{"formula": "tetragonal CoNi2Si6", "sg": "No. 139", "xc": "PBE", "cell volume per atom [Å³/atom]": 13}
{"formula": "rhombohedral Sb", "sg": "R-3m", "case": "at 1 GPa", "xc": "PBEsol", "volumetric strain [%]": -2.065}
{"formula": "monoclinic RuCo3NiSi10", "sg": "No. 8", "xc": "PET-OMat-S (machine-learned potential)", "bulk modulus K [GPa]": 157}
{"formula": "orthorhombic Sr2CaF6", "sg": "No. 71", "case": "(001) biaxial strain, ε = +3.6%", "xc": "PBEsol", "lowest zone-centre optic mode frequency (negative when imaginary) [cm-1]": 100.8, "mean electronic dielectric constant ε∞": 2.274}